Computed values

reaction Ru(acac)2(CO)<sub>2</sub>* → Ru(CH<sub>3</sub>C(O)CHC(CH<sub>2</sub>)O)(acac)(CO)<sub>2</sub>* + H* on Ru(0001) precovered with 7.5 O per nm², 1.59 nm² cell, acac: acetylacetonate; harmonic transition-state theory on rev-vdW-DF2 (remark: this method missed its lab check on clean surfaces' barriers; may be too fast, as any rise to the separated fragments isn't counted); log10 of the forward rate constant in s⁻¹ (200 °C): 12.4; log10 of the forward rate constant in s⁻¹ (300 °C): 12.5; log10 of the forward rate constant in s⁻¹ (400 °C): 12.6